DFT results

[PET-OMat-S (machine-learned potential)] trigonal In3CuRh2La3 (#157), La_{In}⁰, 27-atom simulation cell, with respect to the elemental phases: energy of formation = 0.66 eV
[rVV10] Hf3SnSe6Te2 (Cm), sheet, 1 layer (remark: doubtful): work function Φ = 5.58 eV
[DFT-HSE06] W2Mo4RuIr (Pmmm): D(E) averaged from about 0.4 eV below to about 0.4 eV above E_F = 0.785 states/eV per atom, G_VRH = 130.2 GPa, isotropic Young's modulus in the Voigt–Reuss–Hill (VRH) scheme = 344.0 GPa, Poisson's ratio (Hill) = 0.321, polycrystalline P-wave velocity = 5.875 km s⁻¹, transverse acoustic velocity v_T in polycrystalline form = 3.014 km s⁻¹
[DFT-r2SCAN] tetragonal Pd5ScS (#123), S_{i}⁰, supercell of 28 atoms: D(E) averaged from about 0.4 eV below to about 0.4 eV above E_F = 0.404 states/eV per atom